Simulation summary

amorphous SiO2/largely crystalline HfO2 with an oxide layer of 75% Ti and 25% Hg was studied in r2SCAN with HSE06's opening (remark: a learned potential made the glass), where its calculated slab bandgap equals 3.644 eV.
Within r2SCAN+rVV10 with HSE06 band edges, GeSb2Te4(0001) covered by hexagonal ZnS(0001)A [4H polytype] is found to have a band offset VBM(ZnS) − VBM(GeSb2Te4) of -1.89 eV.
the Ge/Si(110) heterojunction with Be on an interfacial Ge or Si site (sheet concentration of 1.59×10¹⁴ atoms/cm²) was studied in DFT-HSE06, where its total energy with the impurity replacing Si in the interior of Si minus that with it at the main interface site equals 1.21 eV, its substitutional impurity energy in the second atomic plane of germanium, referenced to the principal interface site equals 0.00 eV and its total energy with the impurity replacing Ge in the interior of Ge minus that with it at the main interface site equals -0.17 eV.
Within HSE06+SOC, In0.25Al0.625Ga0.125As0.0625Sb0.9375/In0.25Al0.75Sb, strained to GaSb (001) is found to have a band offset CBM(In0.25Al0.75Sb) − CBM(In0.25Al0.625Ga0.125As0.0625Sb0.9375) of -0.025 eV, a band offset VBM(In0.25Al0.625Ga0.125As0.0625Sb0.9375) − VBM(In0.25Al0.75Sb) of 0.016 eV, a calculated bandgap of In0.25Al0.625Ga0.125As0.0625Sb0.9375 of 1.271 eV and a calculated bandgap of In0.25Al0.75Sb of 1.262 eV.
Within r2SCAN+rVV10, C2/m Ni3Sn4(100) on Fdd2 Au2O3(010) is found to have a minimum atom–atom distance between film and substrate of 1.86 angstrom and a potential step due to the interface dipole of -1.86 eV.
a NbSe2(0001)/SrMg2Bi2(0001) stack was studied in r2SCAN+rVV10 (remark: this method failed a lab check: work of separation), where its ideal work of separation equals 0.78 J/m².
Al3Sc(111) on top of GaPO4(01−12) was studied in r2SCAN+rVV10, where its metal–substrate distance equals 1.18 angstrom.
Si0.09375Ge0.90625/MgS0.5Se0.5, strained to Ge (110) was studied in HSE06+SOC (remark: this method failed a lab check: barrier for electrons), where its band offset CBM(MgS0.5Se0.5) − CBM(Si0.09375Ge0.90625) equals 0.401 eV.
Within DFT-r2SCAN, α-Ga2O3(0001) covered by ErBi is found to have an interfacial energy γ of -3.42 J/m².
hydrogen at an interfacial interstitial position in the NiSi0.5Ge0.5(010)/Si0.5Ge0.5(001) contact (sheet concentration of 0.81×10¹⁴ atoms/cm²) was studied in DFT-r2SCAN (remark: another sort of site lies lower; a nearly equal site gives another shift; an idealized interface; this method failed its lab check), where its dopant energy at the interface relative to that in bulk Si0.5Ge0.5 equals -1.12 eV and its dopant energy at the interface relative to that in bulk NiSi0.5Ge0.5 equals -0.44 eV.
Within r2SCAN+rVV10, Fe(110) on TiO2(110) (brookite structure) (remark: this method failed a lab check: a work of adhesion's change between two substrates) is found to have an ideal work of separation of 1.65 J/m², an interfacial work of adhesion (bounded above by 2γ of the metal) of 1.65 J/m² and a Young's contact angle of 115 °.
Within r2SCAN+rVV10, a Rb2O(100)/GaSb(110) stack is found to have an ideal work of separation of 0.32 J/m², a minimum atom–atom distance between film and substrate of 3.62 angstrom and a potential step due to the interface dipole of -2.51 eV.